r2SCAN+rVV10 run on fluorinated m-HfO2(-111), F areal density 18.3 × 10¹⁴ cm⁻², ligand transfer F* + B(CH3)3 → CH3* + BF(CH3)2, which hands CH3 to a top Hf atom (originally bonded to 5 F and 3 O), 1.31 nm² slab cell (remark: the starting site has a lower form; the surface is metastable, as it has a lower form) finished: Bader charge of the reacting Hf atom at the transition state = 2.73 e, Bader charge of the reacting F atom at the transition state = -0.83 e, Bader charge of the reacting B atom at the transition state = 2.13 e, Bader charge of the reacting C atom at the transition state = -0.46 e